DFT results

r2SCAN predicts that Ag4TiS5 in I4, No. 79 has an atomic volume of 19.9 A^3/atom.